First-principles data

We ran DFT (PBEsol) on SrCaAu2In2 (space group No. 164) and found that its calculated band gap is 0.00 eV.
When CrZr2NbN4 (space group No. 119) is calculated with DFT (PBEsol), the density of states within about 0.2 eV of the Fermi level is 0.417 states/eV per atom, the spin polarisation near the Fermi level is 19.78 % and the largest spin moment on one atom is 2.679 μB.
We ran PET-OMat-S (machine-learned potential) on B2 NiMn (space group Pm-3m) (-1% uniaxial strain along [001]) and found that its energy relative to the unstrained cell is 0.179 meV/atom and its uniaxial stress, positive in tension is -0.510 GPa.
We ran r2SCAN meta-GGA on Ir2CoAl2 (space group No. 139) and found that its volume is 13.7 Å³ per atom.
When LaIn2 (space group No. 65) (at the lattice parameters of CeIn2) is calculated with DFT (PBEsol), the bulk modulus is 74 GPa.
When C10H20MgO12 (space group No. 2) (under 0.5 GPa pressure) is calculated with optB88-vdW, the electron effective mass is 2.04 electron masses.
When C7H5NO5 (space group No. 2) is calculated with SevenNet-0+D3(BJ) (machine-learned potential), the formation energy is -0.47 eV per atom.
When Bi2RuAlO6 (space group No. 148) (+1.5% equibiaxial strain in (0001), other strain components zero) is calculated with HSEsol, the magnetic moment is 0.10 μB per atom.